r2SCAN+U+rVV10 shifted to the HSE06 gap predicts that LiMnInBr4 (P21/m) has a n(0) of 1.99, an electronic dielectric constant of 3.96, an index of refraction at 589 nm of 2.06, an optical anisotropy Δn in the long-wavelength limit of 0.081, a birefringence at 589 nm of 0.095 and an Abbe number (νd) of 18.
r2SCAN+rVV10 predicts that ordered In1.5Ga0.5Bi (Pmc2_1, no. 26) has a DOS at the Fermi level of 0.35 per eV per atom.